DFT results

At the DFT-r2SCAN level, orthorhombic Sr7Ge3N2 in Cmmm, #65 shows a real part of the dielectric function at 633 nm of 6.8 and an Im(ε) at 633 nm of 10.
According to r2SCAN+rVV10, BaYAgSe3 in P21/m has a formation energy per atom of -1.81 eV per atom.
At the DFT-r2SCAN level, hexagonal TmZn3P3 in P63/mmc, #194 shows a shortest Zn–P distance of 2.28 Å and a shortest Tm–P distance of 2.80 Å.
According to DFT-r2SCAN, monoclinic MgZn5Ga6 in P2/m, #10 has a zinc 3d density of states at the Fermi energy per eV per zinc atom of 0.012, a gallium 4s density of states at the Fermi energy per eV per gallium atom of 0.11 and a gallium 4p density of states at the Fermi energy per eV per gallium atom of 0.33.